Formula & System & Functional & Remark & Result \\
\hline
amorphous HfO2 with 6.7 OH per nm² & reaction O-H* + HfI4 → O-HfI3* + HI at a full inhibitor layer of aniline (bound by aniline + OH* → C6H6N* + H2O; 4.2 per nm²), less one molecule per cell,, 1.19 nm² cell & r2SCAN+rVV10 & one patch of a glass that a learned potential made & reacting H-I distance at the transition state 1.71 Å; reacting Hf-O distance at the transition state 2.10 Å; reacting O-H distance at the transition state 1.70 Å; reacting Hf-I distance at the transition state 3.08 Å \\
dried amorphous SiO2, with strained, exposed Si and 1.4 free OH per nm² & In atom (in C2H6In; bonded to 2 C, and to O of the surface) of reacted InMe3 (split into C2H6In (on O) and CH3 (on Si)), coverage 0.69 per nm² & r2SCAN on r2SCAN+rVV10 geometries & one small patch, and a learned potential made the glass; the surface is metastable, as it has a lower form; other products may be lower & Q_Bader of In (ground state) 1.34 e; net Bader charge of the core-ionized indium atom, core-hole charge included 1.75 e; increase in the adsorbate's Bader electron population with the core hole (an overestimate of the charge transfer) 0.18 \\
clean Mo(110) & N atom (bonded to 4 Mo of the surface) of reacted NF3 (split into N (on Mo) and 3 × F (on Mo)), surface coverage 0.89 nm⁻² & r2SCAN ΔSCF on r2SCAN+rVV10 geometries & not checked against measurements; other products may be lower & E_B(N 1s) + Φ(adsorbate-free surface) − E_B(N 1s of N bonded to 3 F in gas-phase NF3) -12.98 eV; initial-state N 1s CLS vs N bonded to 3 F in NF3(g), after adding Φ of the adsorbate-free surface -7.26 eV; screening contribution to the N 1s binding energy shift with respect to N bound to 3 F in gaseous NF3, with the work function of the adsorbate-free surface added -5.72 eV \\
amorphous InGaZnO4 generated with a cooling rate of 3 K/ps & Ga atom (bonded to 5 O at 1.86 to 2.04 Å), pristine, quenched model 7 & LAK on r2SCAN geometries & such values missed their lab check; a learned potential made the glass & ⁷¹Ga quadrupolar coupling constant C_Q -13.1 MHz \\